First-principles data

crystal  symmetry  method  result
monoclinic MgCdHg₄S₆  Cm  LAK  orientationally averaged effective hole mass (harmonic average) 0.334 m₀
Al3In3PAs5  P1  GGA-PBEsol  orientationally averaged effective hole mass (harmonic average) 0.180 m₀; mixing enthalpy with respect to R3 In₆PAs₅ and R3 Al₆PAs₅ 8.402 meV/atom
InAlGa2P2Sb2  P1  MS2  orientationally averaged effective hole mass (harmonic average) 0.205 m₀
InGaAl3Sb5  Imm2  mBEEF  orientationally averaged effective hole mass (harmonic average) 0.148 m₀